We ran LAK on r2SCAN+rVV10 geometries on Ti-doped 2H-WSe2 (P63/mmc) with 4.17% of W sites substituted (6.7×10²⁰ cm⁻³) (bulk layered structure, periodically repeated neutral impurities, r2SCAN+rVV10 lattice of the pure host, spin-orbit coupling not included) (remark: not checked against measurements; its carriers are neither clearly free nor bound) and found that its total magnetic moment per dopant is 1.37 μ_B, its spin magnetic moment at the Ti site is 0.17 μ_B and its magnetization on the sites adjacent to Ti is 0.02 μ_B.